| Crystal | Method | Mixing enthalpy ΔH_mix relative to the binaries [meV/atom] |
|---|---|---|
| AlIn3As4 at −1% strain | PBEsol | 7.7 |
| GaSb deformed to +1.8% strain | PBEsol | 0.0 |
| Ga2AsP film of thickness 0.9 µm and doping density 1.5 × 10^16 cm^-3 | PBEsol | 8.4 |
| 1.4 µm of Al4AsSb3, doped to 3e16 cm⁻³ | PBEsol | 23.0 |